DFT results

Within r2SCAN + T-matrix and Boltzmann transport, a H<sub>i</sub> center in α-GaN (q = -1, n<sub>def</sub> = 1 × 10²⁰ cm⁻³, no scattering by free carriers) (remark: this method missed its lab check on dopants that give free carriers; the defect's scattering is probably a little low) is found to have a phonon thermal conductivity normal to the c-axis at 300 K of 156 W/m-K and a phonon thermal conductivity parallel to the c-axis at T = 300 K of 163 W/m-K.
A N<sub>O</sub> center in triclinic ordered Hf<sub>0.5</sub>Zr<sub>0.5</sub>O<sub>2</sub> (P-1) (at the 2i position of the ordered alloy, a site surrounded by 1 Hf, 2 Zr and 1 O atoms at 2.20 Å on average, with chemical potentials set to their elemental values) was studied in rev-vdW-DF2 with HSE06 band edges (remark: not checked against measurements), where its midgap formation energy equals 4.73 eV and its ground-state defect charge for E<sub>F</sub> − E<sub>V</sub> = E<sub>g</sub>/2 equals -1 e.
the breaking of the boron–oxygen bond of B(OH)<sub>2</sub>–OSi(OH)<sub>3</sub>, a molecular model of borosilicate glass, by the F⁻ anion in water (3 added explicit waters, c(etchant) = 1 mol/L, along the associative path) was studied in DLPNO-CCSD(T)/CBS//B3LYP-D4 plus ωB97M-V/SMD solvation (remark: this method missed its lab check; the change with temperature is unreliable), where its log10(k<sub>Eyring</sub>/s⁻¹) per bond at 80 °C with 1 mol/L etchant equals 1.0.
A vacancy of O next to interstitial H in bixbyite In2O3 (Ia-3) (charge +1, C1 symmetry, local vibrational mode: the 3rd highest of 3) was studied in DFT (r2SCAN) (remark: the H fills the vacancy; may lie within the host's longitudinal optical band), where its mode kinetic energy fraction on the defect H equals 0.58, its fractional contribution to the mode kinetic energy from an O atom in the neighbourhood of the defect equals 0.06 and its angular deviation from ⟨110⟩ of the motion of the hydrogen atom in the defect equals 15 deg.
Au2PbP2 (Cmcm) (r2SCAN structure, axes a < c < b) was studied in r2SCAN + SOC, where its areal ballistic conductance for transport normal to the (001) plane equals 0.364 ×10¹⁵ S/m², its areal ballistic conductance for transport normal to the (100) plane equals 0.442 ×10¹⁵ S/m², its areal ballistic conductance for transport normal to the (010) plane equals 0.335 ×10¹⁵ S/m², its areal ballistic conductance for transport normal to the (110) plane equals 0.443 ×10¹⁵ S/m², its areal ballistic conductance for transport normal to the (101) plane equals 0.447 ×10¹⁵ S/m² and its areal ballistic conductance for transport normal to the (011) plane equals 0.375 ×10¹⁵ S/m².
Within B3LYP-D4/C-PCM, the intermediate in the aqueous cleavage of the Si-C bond of Si(OH)3-C2H5 (a cluster model of a low-k film, as made or after a plasma) by F⁻ (3 further explicit waters, etchant at 1 mol/L, associative path; at this point: adduct) is found to have a Si–C_LG distance (LG: leaving group) of 1.886 Å, a Si–F distance to the incoming group of 1.802 Å and an entering group–reaction centre–leaving group bond angle of 91 deg.
Within LC-ωPBE-D3(BJ)/SMD//B3LYP-D4, the aqueous cleavage of the Ge-Ge bond of GeH(GeH3)(SiH3)-GeH3 (a cluster model of SiGe) by F⁻ (3 further explicit waters, etchant at 1 mol/L, direct path with no adduct) (remark: this method missed its lab check; no saddle was found, so a constrained structure stands in for it) is found to have a free energy of TS1 (forming Ge-F, breaking Ge-Ge) relative to isolated reactants at 25 °C of 171.6 kJ mol⁻¹.
An In atom (bonded to 5 O at 2.07 to 2.25 Å) in amorphous In-Ga-Zn oxide (In:Ga:Zn = 2:1:1) (defect-free, quenched sample 4) was studied in r2SCAN with semicore states (remark: such values missed their lab check, which had only other elements; a learned potential made the glass), where its C_Q (e²qQ/h) of ¹¹⁵In equals -150 MHz.
A Cl atom (in Cl3Hf; bonded to Hf) of the adsorbed product of the step HfCl4 → HfCl3* + Cl* on clean W(110) (adsorbate coverage of 0.88 per nm²) was studied in r2SCAN on r2SCAN+rVV10 geometries (remark: the product may have lower forms; a charge-transfer final state, so the main line may lie higher), where its Cl Bader charge (core-hole state, incl. hole charge) equals 0.03 e and its number of electrons gained by the adsorbate on core-hole formation from Bader analysis, which overestimates the charge transfer equals 0.74.
Within optB88-vdW//rev-vdW-DF2, adsorbed PF<sub>3</sub> on the Al/Co-terminated (110) surface of CoAl (slab cell with a surface area of 0.91 nm²) (remark: not checked against measurements; at best metastable in rev-vdW-DF2; a forced packing, past saturation) is found to have an integral adsorption energy per adsorbate at 7.7 nm⁻² (negative if bound) of -0.34 eV.
The band of the symmetric N-C stretch of CH3 bonded to N (mixed with the rock of CH3 bonded to N; 4 modes per cell) at the reacting site after the step Hf(NMe2)4 → Hf(NMe2)3* + NMe2* on clean Ru(0001) (1.0 nm² per periodic cell) was studied in rev-vdW-DF2 (remark: not checked against measurements; the product may have lower forms), where its IR intensity per cell from the dynamic dipole normal to the surface equals 47 km/mol.
Within HSE06 on r2SCAN geometries, a Ga atom (bonded to 5 O; to 4 O without the defect; 3.25 Å from the defect) at an O vacancy holding one H (charge -1; as H on metal; the missing O was bonded to 2 In and 2 Zn; nearest metals In at 1.3 Å, In at 1.7 Å, In at 2.8 Å, Zn at 3.8 Å and Ga at 3.8 Å) in amorphous In-Ga-Zn oxide (In:Ga:Zn = 3:1:2) (remark: such values missed their lab check; a learned potential made the glass; metals trap two of the electrons, and in HSE06 such forms are almost never as stable as charge +1) is found to have a C_Q(⁷¹Ga) of -16.2 MHz.
polar orthorhombic (Pca21) HfO2 with Si on 6.25% of the cation sites and uncompensated vacancies on 3.12% of the O sites (stress-free, one quasi-random Hf30Si2O62 cell, single domain, axis 1 the long one and 3 along the polarization as counted from fluorite) was studied in DFT (PBEsol) (remark: not checked against measurements), where its elastic stiffness coefficient c44 (Voigt notation) equals 88 GPa, its elastic stiffness coefficient c55 (Voigt notation) equals 74 GPa and its elastic stiffness coefficient c66 (Voigt notation) equals 112 GPa.
Within B2GP-PLYP-D3(BJ)//ωB97X-D3(BJ), the dissociative (e,2e) reaction of gas-phase ZnCl(NH<sub>2</sub>) leading to neutral Zn(NH<sub>2</sub>) and the Cl⁺ ion (remark: not checked against measurements) is found to have a thermodynamic threshold energy at 0 K of 17.41 eV.
the gas-phase dissociative ionization e⁻ + ZnCl2(PH3) → ZnCl(PH3)⁺ + Cl + 2 e⁻ was studied in B2GP-PLYP-D3(BJ)//ωB97X-D3(BJ) (remark: not checked against measurements), where its thermodynamic threshold energy at 0 K equals 10.60 eV.
Within optB88-vdW//r2SCAN+rVV10, the reaction [C2H5O]* + Hf(MeCp)2Me(OMe) → Me* + [C2H5O]Hf(MeCp)2(OMe) (Hf(MeCp)2Me(OMe) = methoxo(methyl)bis(methylcyclopentadienyl)hafnium) at a full inhibitor layer of ethanol (bound by EtOH → C2H5O* + ½ H2; 4.7 per nm²) on clean Cu(111) (in-plane cell area 1.48 nm²) (remark: not checked against measurements) is found to have a reaction energy to the adsorbed products, relative to the separated reactants of -1.38 eV.
Within rev-vdW-DF2 on r2SCAN+rVV10 geometries, one Kr atom in non-crystalline silicon oxycarbide containing 9 atom % C but no H (simulation cell Si<sub>42</sub>C<sub>10</sub>O<sub>64</sub>) (remark: not checked against measurements; the glass is a bond-switching model) is found to have a ΔE<sub>sol</sub> (free gas → lowest-energy site, negative if exothermic, median over 5 cells) of -0.33 eV.
Within PBE0-D3(BJ)//ωB97X-D3(BJ), the NbFCl⁺ + F + 2e⁻ channel in electron ionization of gaseous NbF<sub>2</sub>Cl (remark: not checked against measurements) is found to have a thermodynamic threshold energy at 0 K of 13.86 eV.
aqueous Si–N bond cleavage in Si(NH<sub>2</sub>)<sub>3</sub>-N(SiH<sub>3</sub>)<sub>2</sub> (Si3N4 cluster model) by H2O with the assistance of H<sub>2</sub>SO<sub>4</sub> (1 M pre-complexed etchant, +3 explicit H2O, associative route) was studied in ωB97M-V/SMD//B3LYP-D4 (remark: this method missed its lab check), where its electronic energy of the entrance-channel complex relative to the separated-reactant asymptote equals -91.1 kJ mol⁻¹, its electronic energy of the first transition state (Si-O bond formation) relative to the separated reactants equals -86.0 kJ mol⁻¹, its E<sub>el</sub>(INT1, adduct) − E<sub>el</sub>(separated reactants) equals -114.7 kJ mol⁻¹, its electronic energy ΔE of the second TS (transfer of H) measured from the separated reactants equals -112.2 kJ mol⁻¹, its electronic energy ΔE of intermediate 2 (adduct) referenced to the free reactants equals -167.5 kJ mol⁻¹ and its electronic energy of TS3 (H transfer) relative to the separated reactants equals -112.5 kJ mol⁻¹.
Within optB88-vdW//rev-vdW-DF2, Co(NO) adsorbed on the Co/Si-terminated CoSi(100) surface (remark: the same calculation in rev-vdW-DF2 missed its lab check) is found to have an energy of formation from Co(s), NH<sub>3</sub>(g), H<sub>2</sub>O(g) and H<sub>2</sub>(g) of 2.15 eV.
an interstitial O atom in a stack of amorphous Al<sub>2</sub>O<sub>3</sub> between two Mo(110) electrodes, with 6.2 excess O atoms per nm² (3.5 Å from the outermost electrode plane at interface 1, in a-Al<sub>2</sub>O<sub>3</sub>, 8.9×10¹³ cm⁻²) was studied in hybrid DFT (HSE06) (remark: one site in one model; the defect moves or rebonds away from this site; only one void was searched; not checked against measurements), where its E<sub>f</sub> at the electrode's E<sub>F</sub> (O<sub>2</sub> molecule reference) equals -4.48 eV.
CH<sub>3</sub>CH on Si-terminated CoSi<sub>2</sub>(111) was studied in RPBE//rev-vdW-DF2 (remark: the same calculation in rev-vdW-DF2 missed its lab check), where its formation energy with CH<sub>4</sub>(g) and H<sub>2</sub>(g) as reference states equals 2.05 eV.
a tetragonal P4mm PbZr<sub>0.5</sub>Ti<sub>0.5</sub>O<sub>3</sub>(001) ferroelectric capacitor with Pt(001) electrodes under short-circuit boundary conditions (17 cation planes thick, ending in (Zr,Ti)O2, ordered alloy, fcc Pt strained to fit the film, abrupt single-domain model) was studied in TASK on r2SCAN+rVV10 geometries (remark: the same calculation in r2SCAN+rVV10 missed its lab check; includes any change in the interface's bonding), where its Φ<sub>n</sub>(P away from electrode) − Φ<sub>n</sub>(P toward electrode) equals 0.51 eV.
initially bare amorphous HfO2, after replacing 0.8 O per nm² by S (1.20 nm² cell) was studied in r2SCAN+rVV10 (remark: one patch of a glass that a learned potential made), where its mean QTAIM (Bader) atomic charge of added S bonded to 3 Hf equals -1.23 e and its mean bonded S-Hf interatomic distance, added S attached to 3 Hf equals 2.637 Å.